With r²SCAN+rVV10, we obtain for the reaction Si-O + HF → Si-F + H-O of one molecule with one Si-O bond in densified amorphous SiO2 (at one 1.65 Å bond picked for a low transition state, with the attacked Si bonded to 4 O, and the leaving O to 2 Si at an angle of 123° to the bond) (remark: barely checked against measurements; the glass is a bond-switching model; probably about 0.2 eV too low, to judge by coupled cluster on molecules) a transition-state energy (relative to the free gas and the empty glass) of 0.24 eV and an activation barrier (from the molecule's lowest state beside the bond) of 0.58 eV.